Calculated properties

r2SCAN predicts that Sb replacing Se (site 4 of 7) in Sn$_{2}$Pb$_{6}$Se$_{7}$Te [No. 6] (site fraction 1/14) (remark: doubtful) has a substitution energy of 1.63 eV. PBEsol predicts that RbAuTe [P63/mmc] has a calculated electronic band gap of 0.00 eV. HSE06+D3(BJ) gives I replacing S in SnHfS$_{2}$Te$_{2}$ [No. 164] (site fraction 1/8) (remark: doubtful: it includes the strain energy of another functional's geometry) a substitution energy of 0.72 eV. HSE06 predicts that Mo5Cr4 [I4/mmm] has an E$_{f}$ of 0.57 eV per atom. r2SCAN gives a neutral Mg vacancy in Mg8SiGe3 [Pm-3m] (24-atom cell) an average nearest-neighbor outward relaxation at the defect site of 0.044 Å and a maximum displacement of a host atom from its unrelaxed position of 0.137 Å. HSE12s predicts that Cu replacing Pt in Pd$_{3}$Pt [No. 187] (site fraction 1/9) has a mean density of states in a window of roughly ±0.4 eV centred on E$_{F}$ of 1.179 states/eV per atom. HSE06 gives neutral interstitial C in Pd$_{5}$ScTe [No. 123] (vs. pure elements, 28 atoms/cell) (remark: doubtful: it includes the strain energy of another functional's geometry) a formation enthalpy of 3.27 eV. HSE06 predicts that Ga$_{4}$Ag$_{2}$Sc$_{3}$(010) [No. 12] (8.8 Å thick film) has a work function Φ of 4.15 eV.